First-principles data

MgTe(0001) surface (space group P63/mmc, no. 194) by r2SCAN+rVV10 -> surface energy γ 0.19 J/m2
LiFeAlH6(10-10) surface (space group P312, no. 149), without spin polarization by r2SCAN (remark: may be polar) -> surface energy γ 0.42 J/m2
Hf4MnCo3(111) surface (space group Im-3m, no. 229) by r2SCAN+rVV10 -> surface energy γ 2.76 J/m2
ordered V3In0.5Ga0.5(110) surface (space group Pm-3, no. 200) by r2SCAN -> surface energy γ 2.21 J/m2
Fr3RbPt2BiSb3(100) surface (space group Pm, no. 6) by r2SCAN+rVV10 -> surface energy γ 0.26 J/m2
GaSe (space group Pmn21), (031) surface by r2SCAN+rVV10 -> surface energy γ 0.63 J/m2
NaCrP2S6 (space group P21/c), (100) surface by r2SCAN -> surface energy γ 0.06 J/m2
MnCu4Sn(111) surface (space group F-43m, no. 216) by r2SCAN -> surface energy γ 1.40 J/m2
BaNi6Cr6GeO18(11-20) surface (space group R-3, no. 148) by r2SCAN (remark: may be polar) -> surface energy γ 1.74 J/m2
Ti2VGa(0001) surface (space group P-6m2, no. 187) by r2SCAN -> surface energy γ 1.76 J/m2
Mo3Al2C (space group P4132), (321) surface by r2SCAN -> surface energy γ 2.35 J/m2
Zn2GaMoN4(101) surface (space group Pmn21, no. 31) by r2SCAN -> surface energy γ 0.86 J/m2
senarmontite (Sb2O3), (110) slab by r2SCAN -> surface energy γ 0.11 J/m2
Ag3CuTeSe(100) surface (space group I213, no. 199) by r2SCAN+rVV10 -> surface energy γ 0.47 J/m2
SrGdMnFeO6(112) surface (space group P21, no. 4) by r2SCAN+U (remark: may be polar) -> surface energy γ 1.39 J/m2
Ba2As(103) surface (space group I4/mmm, no. 139) by r2SCAN+rVV10 -> surface energy γ 0.51 J/m2